Computed values

At the r2SCAN + SOC level, trigonal RbCdSbBr₆ (space group P312) shows a r2SCAN gap with the coupling of 2.94 eV.
At the DFT-r2SCAN level, CeSn3 (space group Pm-3m) shows a colour CIELAB (L*) of 87, a colour CIELAB (a*) of -1, a colour CIELAB (b*) of 4 and a colour CIELAB (C*) of 4.
According to DFT-r2SCAN, Co3Rh2Ga8 (space group Cmmm) has a unscreened plasma energy of free electrons of 4.50 eV, a least unscreened plasma energy over polarisations of 3.45 eV, a lowest plasmon of 15.88 eV, a plasmonic quality −ε1/ε2 at 633 nm of 0.34, a sunlight absorbed by an opaque piece of 40 % and a daylight through a 10 nm film of 32 %.
According to r2SCAN+U, FeInTeO6 (space group P42nm) has a gap slope with pressure of 48.5 meV/GPa, a calculated gap slope with log volume of -9.24 eV, a calculated least direct gap slope with log volume of -9.26 eV, a log moment slope with log volume of 0.02 and a hydrostatic bulk modulus of 191 GPa.
According to DFT-r2SCAN, tetragonal CrRh₂Pt (space group I4̄m2) has a states at Fermi level with spin-orbit coupling of 1.24 per eV per atom and a cohesive energy with spin-orbit coupling of 4.98 eV/atom.
At the r2SCAN+rVV10 shifted to the HSE06 gap level, monoclinic PbNp₂Br₈ (space group C2/m) shows a refractive index at long wavelengths of 2.07, an electronic permittivity of 4.27, a refractive index at 589 nm of 2.14, a birefringence at long wavelengths of 0.154, a birefringence at 589 nm of 0.192 and a Abbe number of 19.
According to DFT-r2SCAN, monoclinic TlPr(SeO₃)₂ (space group C2/c) has a distance to the next valence band of 0.00 eV.
At the r2SCAN + SOC level, trigonal CaNbVO₆ (space group P3̄1c) shows a valence spin splitting of 0.00 meV, a valence spin splitting coefficient α of 0.00 eV Å, a conduction spin splitting of 0.00 meV and a conduction spin splitting coefficient α of 0.00 eV Å.